Simulation summary

* V_O filled by one H in low-density amorphous InGaZnO4 (mass density 4.75 g/cm³), defect charge +1, H bridging Ga and Zn at 1.60 and 2.03 Å respectively, H to nearest O 2.49 Å: DFT-r2SCAN (remark: a learned potential made the glass; this method's wavenumbers just missed their lab check) highest harmonic wavenumber of H 1690 cm-1, Bader charge of H -0.44 e